Si: the Si(001) surface with 1 B and 2 Ga added, structure cca769 by PBEsol -> energy change from the start -2.93 eV